| Formula | System | Functional | Result |
|---|---|---|---|
| non-polar orthorhombic HfO2 (space group Pbcn) co-doped with 6.25 cat.% Ca and 12.5 cat.% Ta | σ = 0, single SQS configuration, Hf26Ta4Ca2O64 | r²SCAN+rVV10 | volume per cation site 36.30 Å³ |
| (Be, Zr)-codoped w-AlN with Be on 4.17% and Zr on 4.17% of cation sites | unstressed, one Al44Be2Zr2N48 SQS, uniform polarity inversion across the flat-layer hexagonal state | r²SCAN+rVV10 | volume per cation site (at the transition state) 19.77 Å³; c/a ratio (at the transition state) 1.290; calculated band gap (at the transition state) 3.09 eV |
| Sc- and P-codoped o-Hf0.5Zr0.5O2 (Pca2₁), Sc at 9.38% and P at 9.38% of the cation sublattice | σ = 0, Hf13Zr13Sc3P3O64 SQS (one configuration), homogeneous P reversal through Pbcm, O anions traversing the metal planes | r²SCAN+rVV10 | volume per cation site (at the transition state) 33.23 Å³; calculated band gap (at the transition state) 3.95 eV |
| AlN with dual cation substitution by Mg (16.7%) and Ti (16.7%) in the layered-hexagonal (h-BN-type) phase, layers held planar | in-plane lattice fixed to that of wurtzite (0001) at 0% biaxial strain, one Al32Mg8Ti8N48 special quasirandom structure | r²SCAN+rVV10 | volume per cation site 19.36 Å³; c/a ratio 1.383; mean in-plane stress (positive if tensile) -29.4 GPa |